Calculated properties

Formula & Case & Theory & Remark & ⁷⁵As NQCC [MHz] & Spin density integrated over the atom's Voronoi cell [electrons] \\
\hline
cubic GaAs & silicon substituting for arsenic paired with oxygen substituting for arsenic, charge -1, spin 1/2, about C1 symmetry, nucleus: As with 4 Ga at 2.44 to 2.46 Å, 2.46 Å from the atom with the most spin & r²SCAN on HSE06 geometries & this charge is never the stable one & -29.1 & 0.054 \\